At the PBEsol ΔSCF on r2SCAN+rVV10 geometries level, a C atom (bonded to H and 2 C; one of 3 alike) of intact adsorbed pyridine on F/a-SiO$_2$ at 4.1 F atoms nm⁻² (coverage 0.69 per nm²) (remark: not checked against measurements; one small patch, and a learned potential made the glass; the surface is metastable, as it has a lower form) shows a core-level C 1s binding-energy shift (relative to C bonded to H and 2 C in gaseous pyridine, 1.39 and 1.39 Å from its heavy neighbours) of 0.87 eV.